DFT results

With SevenNet-0 (machine-learned potential), we obtain for antifluorite Mg2Si a B_0 of 54 GPa. Experimentally, it has a bulk modulus of 55 GPa (Voigt average from measured stiffnesses).